crystal & symmetry & case & theory & remark & result \\
\hline
delta-Pd$_2$Al$_3$ (10-10) surface & - & d$_{slab}$ = 14.6 Å & v2-sregTM & - & work function 4.58 eV \\
Sc$_8$P$_4$SeS$_3$ & Fmm2, #42 & - & PET-OMAD-S (machine-learned potential) & - & energy of formation -1.81 eV/atom \\
Ni$_2$Ag$_2$In$_5$Bi (11-20) surface & P3m1, #156 & d$_{slab}$ = 9.0 Å & HSE06 & - & work function 4.02 eV \\
Co$_4$PdPt$_3$ & Cm, #8 & - & PBEsol & - & mean distance from Pt to its 13 nearest neighbours 2.694 Å; mean distance from Pd to its 13 nearest neighbours 2.696 Å \\
V$_6$CoPd & Pm-3, #200 & neutral palladium on the cobalt site, 32-atom cell, chemical potentials of the pure elements & MS-B86bl & doubtful: it includes the strain energy of another functional's geometry & defect formation energy -0.11 eV \\
YBiO4 & I41/amd & - & PBEsol & doubtful & hole mass (harmonic mean over directions) 1.549 m_e \\
ZrAgAl & - & (100) film, about 11 Å thick & r2SCAN & - & density of states within about 0.2 eV of the Fermi level 0.705 states/eV per atom \\
lanthanum diantimonide (010) surface & P2$_1$/c, #14 & d$_{slab}$ = 7.3 Å & PBEsol & - & mean distance to the nearest neighbour 2.950 Å; distance between the film's outermost nuclei 5.248 Å; shortest distance between two atoms 2.805 Å \\
Ba$_3$Y$_4$O$_9$ & R3, #146 & substitutional gold impurity at the yttrium site (site 4 of 4), 25% Au-doped & r2SCAN & - & net spin moment of the cell 2 μB; largest spin moment on one atom 0.878 μB \\
AuSn$_5$Sb$_4$ (100) surface & I4/mmm, #139 & d$_{slab}$ = 4.2 Å & r2SCAN & doubtful & density of states within about 0.2 eV of the Fermi level 0.472 states/eV per atom \\
Re$_2$SSe$_2$Te & P-1, #2 & - & r²SCAN+D3(BJ) & - & energy of formation -0.45 eV/atom \\
Cr$_2$Ir & Fd-3m, #227 & substitutional copper impurity at the chromium site, on 1 of 16 sublattice sites & LAK & doubtful: it includes the strain energy of another functional's geometry & substitution energy 0.72 eV \\
Mn6Co5Ge & Cmmm & - & r2SCAN & - & bulk modulus 104 GPa \\
Mg$_4$AgCu (100) surface & I422, #97 & d$_{slab}$ = 13.0 Å & PBEsol & - & calculated band gap 0.00 eV \\
Ti$_8$Si$_2$CN$_3$ & Cm, #8 & - & PET-OMAD-S (machine-learned potential) & - & bulk modulus 187 GPa \\
Pd$_5$Ag & P4/mmm, #123 & neutral oxygen at an interstitial site, in the palladium-rich limit, using a cell of 54 atoms & r²SCAN+D3(BJ) & doubtful: it includes the strain energy of another functional's geometry & defect formation energy 0.69 eV \\
Ta3Pd & Pm-3n & neutral Pd-on-Ta antisite, 32-atom cell, Pd-rich & vdW-DF-cx & doubtful: it includes the strain energy of another functional's geometry & defect formation energy -0.26 eV \\
BaPt$_4$In$_6$ (100) surface & I-42m, #121 & d$_{slab}$ = 10.6 Å & HISS & doubtful: it includes the strain energy of another functional's geometry & surface energy 1.43 J/m2 \\
L21 NbRu$_2$Al & - & substitutional magnesium impurity at the aluminum site, on 1 of 8 sublattice sites & HSE06 & - & density of states within about 0.4 eV of the Fermi level 0.170 states/eV per atom \\
Ga$_3$PAsSb & P-4m2, #115 & substitutional bismuth impurity at the arsenic site, on 1 of 4 sublattice sites & HSE06 & doubtful: it includes the strain energy of another functional's geometry & substitution energy 1.14 eV \\
CaMg$_5$La$_4$ (101) surface & P4/mmm, #123 & d$_{slab}$ = 15.4 Å & r²SCAN+D3(BJ) & - & work function 2.96 eV \\
2H-carborundum & P6$_3$mc, #186 & substitutional palladium impurity at the silicon site, on 1 of 24 sublattice sites & MN15-L & - & net spin moment of the cell 2 μB; largest spin moment on one atom 0.557 μB \\
Mg$_2$Sc$_2$Au$_2$AgZn & P-4m2, #115 & neutral magnesium vacancy, 32-atom cell, chemical potentials of the pure elements & HSE06 & doubtful: it includes the strain energy of another functional's geometry & defect formation energy 1.80 eV \\
Sc$_4$RhPd$_2$Ga & R-3m, #166 & - & MACE-MPA-0 (machine-learned potential) & - & volume 18.1 Å³/atom \\
Fe2CuAl3 & - & (110) film, about 8 Å thick, with Ag for the outermost Cu & r2SCAN & - & net moment 0.75 μB/atom \\
Au$_4$Cu$_2$Zn$_3$ (010) surface & C2/m, #12 & d$_{slab}$ = 7.6 Å & LDA & doubtful & density of states within about 0.2 eV of the Fermi level 0.319 states/eV per atom \\
LaIrNi$_2$ & R3m, #160 & substitutional silver impurity at the iridium site, on 1 of 8 sublattice sites & PBEsol & - & substitution energy 0.93 eV \\
AcGaF$_6$ (11-20) surface & R-3m, #166 & d$_{slab}$ = 7.1 Å & r²SCAN+D4 & - & surface energy 0.49 J/m2 \\
Hf$_2$Ni$_2$GaSb & I-42d, #122 & - & r2SCAN & - & volume 17.6 Å³/atom \\
ScTe & P63/mmc & (11-20) surface, 4.1 Å film & r2SCAN & - & mean distance to the nearest neighbour 2.858 Å; distance between the film's outermost nuclei 2.840 Å; shortest distance between two atoms 2.858 Å \\
LaCoZn & P-62m, #189 & - & PBEsol & - & energy of formation -0.17 eV/atom \\
La$_4$PtCu$_3$ & Pmm2, #25 & - & HISS+SOC & - & density of states within about 0.4 eV of the Fermi level 0.692 states/eV per atom \\